Simulation summary

ScRh2PtB (P4/mmm) / GGA-PBEsol / density of states within about 0.2 eV of the Fermi level: 0.054 states/eV per atom / shear modulus (Hill average): 94.19 GPa / Young's modulus (Hill average): 247.0 GPa / elastic constant C11: 386.9 GPa / elastic constant C12: 136.4 GPa / elastic constant C13: 119.9 GPa
Ga2Se2Te (R-3m), at the lattice parameters of Sb2Se2Te / LDA (VWN) / density of states within about 0.2 eV of the Fermi level: 0.626 states/eV per atom
Au4Zn2Al (I4/mmm) / HSE / density of states within about 0.2 eV of the Fermi level: 0.261 states/eV per atom
Nb3MoO6 (R3) / r²SCAN / density of states within about 0.2 eV of the Fermi level: 0.650 states/eV per atom
Hf2BSe (R3m), at the lattice parameters of Hf2CSe / optB88-vdW / density of states within about 0.2 eV of the Fermi level: 0.417 states/eV per atom / mean Fermi velocity: 4.318 10⁵ m/s
TaNbMo6 (P4/mmm), +2% biaxial strain in the (100) plane / HSE / density of states within about 0.2 eV of the Fermi level: 0.389 states/eV per atom / energy relative to the unstrained cell: 14.22 meV/atom / mean in-plane stress, positive in tension: 7.162 GPa
Co3NiRu4 (Im-3m) / r²SCAN / density of states within about 0.2 eV of the Fermi level: 1.281 states/eV per atom / spin polarisation near the Fermi level: 10.94 % / largest spin moment on one atom: 2.246 μB
Er2BiN2 (I4/mmm) / MGGAC / density of states within about 0.2 eV of the Fermi level: 1.978 states/eV per atom / spin polarisation near the Fermi level: -81.55 % / largest spin moment on one atom: 2.933 μB